Calculated properties

According to transition-state theory on r2SCAN+rVV10, a single Ta adatom on Cu(110) under 3% of biaxial compression (remark: not checked against measurements; the adatom is metastable, as it's lower once it enters or rearranges the surface; the adatom is partly embedded, or the surface buckles under it; the prefactor is assumed, and may be tenfold off; only a scale, as the barrier is under 3 kT) has a rate per path of the adatom exchange mechanism with a surface-layer atom at 400 °C of 2.7e+11 s⁻¹.